{"formula": "C_O with added F near the a-HfO2/a-InGaZnO4 interface", "case": "depth in a-InGaZnO4 = 0.9 Å, relative to interface 1", "xc": "r²SCAN", "remark": "one site in one model; includes a wider rearrangement of the stack; its depth differs with its charge; an unsure charge correction; not checked against measurements", "F dissociation energy to interstitial F 5.0 Å into a-InGaZnO4, E_F at the VBM of a-InGaZnO4 [eV]": 2.70, "fluorine binding energy with respect to interstitial F 5.0 Å into amorphous InGaZnO4 (positive = bound), Fermi level in the middle of the amorphous InGaZnO4 band gap [eV]": 2.70}